HSE06 predicts that CaYTiPt2 [I-4m2] has a ΔHf of -0.8 eV atom⁻¹.
r2SCAN predicts that RhNbSi [F-43m, #216] (on the lattice of NbRhGe) has a mean nearest-neighbour (NN) spacing of 2.572 Å and a mean distance d_avg of the 4 nearest atoms from the Si site of 2.572 Å.
PET-OMat-S (machine-learned potential) predicts that InAuCo [Imma, #74] has an incompressibility of 94 GPa.
HSE06 predicts that Sn2ZrF8 [C2/m] (remark: doubtful) has an effective mass of electrons of 1.18 m_0.
optB88-vdW predicts that Ca2LiNTe [P4/mmm, #123] has a ΔHf of -1.4 eV atom⁻¹.
PET-OMat-S (machine-learned potential) gives FeMn2Si [Pmmm, #47] a ΔHf of -0.3 eV atom⁻¹.
PBEsol gives Al3AgZr4 [Pmmm, #47] an incompressibility of 112 GPa.
PBEsol predicts that GaSc3N4 [C2/m, #12] has an average volume per atom of 11 Å^3/atom.
r²SCAN+D3(BJ) predicts that CGa4Cl6O [R3m, #160] has an effective mass of electrons of 1.24 m_0.
PET-MAD-S 1.6 (machine-learned potential) gives Zn2Ag2CaBa [P-3m1, #164] an incompressibility of 40 GPa.
HSE06 gives SrCu4Sb2 [R-3m] a DOS within ~0.2 eV of EF of 0.158 states/eV per atom.
SevenNet-l3i5 (machine-learned potential) gives Sn5SSe4 [I4/mmm] a lowest zone-center optical phonon frequency (negative if imaginary) of -85.20 cm^-1.
r2SCAN predicts that Al5P3As2 [R3m, #160] (+1.2% biaxial strain in the (0001) plane) has a (0001) out-of-plane strain of -0.581 %.
LDA gives LaCaNaF6 [P3, #143] (-3% biaxial strain in the (0001) plane, other dimensions held) a strain energy of 16.17 meV per atom and a ⟨σ∥⟩ (tension positive) of -6.680 GPa.
MACE-MPA-0+D3(BJ) (machine-learned potential) predicts that TlLiO [R-3m, #166] has an average volume per atom of 16 Å^3/atom.
SevenNet-l3i5 (machine-learned potential) gives In2Mg3O6 [R3m, #160] a ΔHf of -2.1 eV atom⁻¹.
PBEsol predicts that NiPd2 [I4/mmm, #139] (+1% uniaxial strain along [001]) has a lowest zone-center optical phonon frequency (negative if imaginary) of 129.6 cm^-1.
SOGGA predicts that Zn2ZrAg [P4/mmm, #123] has a DOS within ~0.2 eV of EF of 0.542 states/eV per atom and an average Fermi velocity of 5.851 10⁵ m/s.
HISS+SOC predicts that Ga2PSb [R3m, #160] has a calculated bandgap of 0.4 eV.
LAK gives Zn2Mg2Sr [C2/m, #12] (remark: doubtful: it includes the strain energy of another functional's geometry) a ΔHf of -0.1 eV atom⁻¹.
HSE06 gives CuCo2Hf [P4/mmm, #123] (on the lattice of HfRh2Cu) a DOS within ~0.2 eV of EF of 0.456 states/eV per atom, an electron spin polarization in an energy window around EF of 14.27 % and a highest spin moment of any atom of 1.807 μB.
r²SCAN+SOC predicts that WCu2Ag [P4/mmm] has a ΔHf of 0.3 eV atom⁻¹.
r2SCAN gives SnTi2LaC [P4/mmm, #123] an electron spin polarization in an energy window around EF of 47.23 % and a highest spin moment of any atom of 0.913 μB.
SevenNet-l3i5 (machine-learned potential) gives SrMn2Sb2 [P-3m1] (-2% biaxial strain in the (0001) plane) (remark: not the ground state) a strain energy of 3.633 meV per atom and a ⟨σ∥⟩ (tension positive) of -1.001 GPa.